When an O vacancy in a stack of amorphous HfO2 sandwiched between TiN(001) electrodes (3-fold Hf-coordinated site in a-HfO2, 9.2 Å from the electrode's outermost plane at interface 1, 8.6×10¹³ cm⁻²) is calculated with LAK (remark: one site in one model; includes a wider rearrangement of the stack; a lone defect's would differ; not checked against measurements), the defect formation energy at the electrode Fermi level, referenced to O2 molecules is 6.38 eV, the E_scav(O), this site → interstitial in the electrode interior (negative = exothermic) is 8.29 eV, the E_scav(O), this site → pre-existing V_N in the electrode (negative = exothermic) is 1.86 eV and the E(O moved to nearer interface) − E(O at this site) is 2.14 eV.